{"formula": "solid Ti2(C11H17)2F6 (C11H17 has SMILES CCc1c(C)c(C)[c-](C)c1C)", "case": "molecular crystal, space group P21/c, 8 formula units per primitive cell", "xc": "rev-vdW-DF2", "mean Ti-F bond length [Å]": 1.934, "mean Ti-C bond length [Å]": 2.365, "mean bridged Ti-Ti distance [Å]": 3.321, "shortest intermolecular F-H contact [Å]": 2.26, "shortest intermolecular C-H contact [Å]": 2.60, "shortest intermolecular C-C contact [Å]": 3.30}